## Si-site Co at the coincidence heterointerface of CoSi2(111) (Si termination) with Ti(0001), most stable site, one antisite atom per 0.86 nm², matched at 7:12 surface cells, rotated by 10.9°, Ti strained by -2.2% and -2.2%
r2SCAN results
remark: an idealized interface, with no sites tried inside the Ti; the partner has distorted; the host has moments that may be an artifact; the interface was relaxed in a higher electronic state
minimum Co-Co interatomic distance measured from the antisite atom: 2.35 Å
minimum Co-Ti separation at the Co antisite: 2.44 Å
minimum Co-Si separation at the Co antisite: 2.71 Å
m_Co,antisite (Hirshfeld): 1.61 μ_B
Voronoi-partitioned volume per atom for the Co antisite atom: 12.5 Å^3